Calculated properties

## wurtzite gallium nitride, platinum interstitial defect, charge +1, spin 1/2, about C1 symmetry, nucleus: Pt with 3 N at 1.95 to 2.45 Å and 5 Ga at 2.23 to 2.67 Å, part of the defect and with the most spin
r²SCAN on HSE06 geometries results
spin-up minus spin-down electron count in the atom's Voronoi cell: 0.312 electrons

## cubic diamond (carbon), substitutional cadmium dopant, charge +1, spin 3/2, about Td symmetry, nucleus: C with 3 C at 1.49 Å and 1 Cd at 1.92 Å, with the most spin, mean of 4 alike
r²SCAN on HSE06 geometries results
spin-up minus spin-down electron count in the atom's Voronoi cell: 0.427 electrons

## monoclinic hafnium oxide, complex of lutetium on the hafnium site and lutetium on the hafnium site, charge -1, spin 1/2, about C1 symmetry, nucleus: Hf with 7 O at 2.05 to 2.21 Å, 2.1 Å from the atom with the most spin
r²SCAN on HSE06 geometries results
remark: this charge is never the stable one
spin-up minus spin-down electron count in the atom's Voronoi cell: -0.015 electrons

## zinc blende gallium phosphide, complex of sulfur on the phosphorus site and sulfur on the phosphorus site, charge +1, spin 1/2, about C2v symmetry, nucleus: P with 4 Ga at 2.36 Å, 5.97 Å from the atom with the most spin, mean of 4 alike
hybrid DFT (HSE06) results
remark: this charge is never the stable one
spin-up minus spin-down electron count in the atom's Voronoi cell: 0.009 electrons
site-projected net spin of s character (PAW sphere): 0.002 electrons
p contribution to the site's PAW-sphere spin magnetisation: 0.003 electrons

## HfZrO<sub>4</sub> (HZO) (space group Pc, no. 7), complex of silicon on the hafnium site and a vacancy on the oxygen sublattice, polar orthorhombic phase, Hf and Zr in alternate (001) planes, charge -1, spin 1/2, on the O site with 2 Hf and 1 Zr at a mean 2.11 Å, about C1 symmetry, nucleus: Hf with 6 O at 2.01 to 2.28 Å, 3.29 Å from the atom with the most spin
r²SCAN on HSE06 geometries results
spin-up minus spin-down electron count in the atom's Voronoi cell: 0.059 electrons

## diamond-cubic Ge (space group Fd-3m), interstitial C, at the measured lattice, charge +1, spin 1/2, about C2v symmetry, nucleus: Ge with 4 Ge at 2.43 to 2.45 Å, 3.44 Å from the atom with the most spin, mean of 4 alike
DD-PBE0 on HSE06 geometries results
spin-up minus spin-down electron count in the atom's Voronoi cell: 0.028 electrons

## cubic Y2O3 (space group Ia-3), Sb on Y's site, charge +1, spin 1/2, on the Y site with 6 O at a mean 2.28 Å, about C3 symmetry, nucleus: Y with 6 O at 2.24 to 2.32 Å, 4.02 Å from the atom with the most spin, mean of 3 alike
r²SCAN on HSE06 geometries results
remark: this charge is never the stable one
spin-up minus spin-down electron count in the atom's Voronoi cell: 0.004 electrons

## 4H-SiC (space group P63mc), Be on Si's site next to Ti on Si's site, 4H polytype, charge -1, spin 1/2, on the hexagonal site of Si and the quasi-cubic site of Si, about C1 symmetry, nucleus: Si with 4 C at 1.86 to 1.90 Å, 1.86 Å from the atom with the most spin, the 3rd highest in isotropic coupling's size of 3 such
r²SCAN on HSE06 geometries results
spin-up minus spin-down electron count in the atom's Voronoi cell: 0.002 electrons